Computed values

Task: estimate the r2SCAN+rVV10 result for the initially clean α-Al<sub>2</sub>O<sub>3</sub>(1-102) surface after adsorption of 1.6 HBr molecules per nm² (surface unit cell of 1.22 nm²) (remark: from a provisional projection).
Answer: average Br–Al ICOHP of added Br bonded to 1 Al -5.61 eV and mean bromine–aluminum bond order (ICOBI) for added bromine bound to 1 Al 0.68